* CdMnSSe (space group Cm): SevenNet-0 (machine-learned potential) lowest optical phonon at the zone centre (negative if imaginary) 33.94 cm⁻¹
* rhombohedral BiAlO3 (space group R3c), -2.25% biaxial strain in the (0001) plane, other dimensions held: r²SCAN+D4 hole mass (harmonic mean over directions) 1.509 m_e, energy relative to the unstrained cell 17.53 meV/atom, mean in-plane stress, positive in tension -11.52 GPa
* Sc2Ta2Al3 (space group P6/mmm): PET-OMat-S (machine-learned potential) energy of formation -0.32 eV per atom
* TaTi4C5 (space group R-3m), +3% strain along the [0001] axis, no transverse cell relaxation: r²SCAN mean distance to the nearest neighbour 2.196 Å, shortest distance from Ti to its first shell of neighbours 2.180 Å, longest distance from Ti to its first shell of neighbours 2.222 Å
* NiCu2 (space group I4/mmm), -0.8% (001) biaxial strain: MEAM (force field) (remark: without LO-TO splitting) top optical phonon 243 cm⁻¹
* Ta2PdSe6, two-dimensional structure: GGA-PBEsol density of states within about 0.2 eV of the Fermi level 0.169 states/eV per atom
* ordered Ga1.5Al0.5O3 (space group Cm), at 12 GPa: GGA-PBEsol lattice constant a 11.76 Å, lattice constant b 2.953 Å, lattice constant c 5.710 Å, density 5.737 g/cm³, mean distance to the nearest neighbour 1.826 Å, shortest distance from Ga to its first shell of neighbours 1.807 Å
* KNaNiF4 (space group Fmm2), at 7.5 GPa: r²SCAN largest spin moment on one atom 1.691 μB